Simulation summary

formula & system & theory & remark & result \\
\hline
a Si dangling bond (backed by three Si) near the interface of HfO2 on Si(001) & 0.7 Å into the Si from interface 2, the lower (001) face of Si against HfO2, total charge 0, reaction: Si• + H2O → Si-OH + H & r²SCAN+rVV10 & one path at one site in one model; the bonds that change differ from those named; the released atom ends up bonded, not free; only one step of a longer route, starting from an intermediate; not checked against measurements & energy of the transition state relative to the neutral dangling bond alone and H2O in the gas -0.87 eV; energy of the final state relative to the neutral dangling bond alone and H2O in the gas -2.54 eV \\
Si3≡C• adatom over a second-layer C near the polar-face SiO$_{2}$/4H-SiC interface & 0.5 Å into the amorphous SiO2 from interface 1, the Si face, (0001), of 4H-SiC against SiO2, total charge 0, reaction: among the atoms of C• + H2O, a step that breaks Si-C and O-H and forms C-H & RPBE & one path at one site in one model; a more direct path may be much lower; not checked against measurements & energy of the transition state relative to the neutral dangling bond alone and H2O in the gas 0.70 eV \\
N3≡Ga• dangling bond near the SiO$_{2}$/Al$_{0.25}$Ga$_{0.75}$N polar-face interfaces & 0.6 Å into the Al0.25Ga0.75N from interface 1, the metal face, (0001), of Al0.25Ga0.75N against SiO2, total charge 0, reaction: among the atoms of Ga• + H2O, a step that breaks Ga-O and O-H and forms Al-O, Ga-H, Ga-O and Ga-O & LC-ωPBE & one path at one site in one model; a more direct path may be much lower; an end point may not be fully relaxed; may include a change elsewhere in the stack; more than one step, with one saddle converged; no saddle lies above both ends; not checked against measurements & energy of the transition state relative to the neutral dangling bond alone and H2O in the gas 0.46 eV \\
a Ga dangling bond (backed by two Sb and one O) near the interface of Al2O3 on Ga-terminated GaSb(001) & 0.2 Å into the GaSb from interface 1, the upper cation-terminated (001) face of GaSb against Al2O3, total charge 0, reaction: Ga• + H2O → Ga-OH + H & LC-ωPBE & one path at one site in one model; the released atom ends up bonded, not free; more than one step, with one saddle converged; not checked against measurements & energy of the transition state relative to the neutral dangling bond alone and H2O in the gas 0.53 eV \\
near-interface Ga dangling bond with three As back-bonds at HfO$_{2}$/GaAs(110) & 1.0 Å into the GaAs from interface 1, the upper (110) face of GaAs against HfO2, total charge 0, reaction: Ga• + H2O → Ga-OH + H & RPBE & one path at one site in one model; the released atom ends up bonded, not free; may include a change elsewhere in the stack; not checked against measurements & energy of the transition state relative to the neutral dangling bond alone and H2O in the gas 1.46 eV; energy of the final state relative to the neutral dangling bond alone and H2O in the gas 0.37 eV \\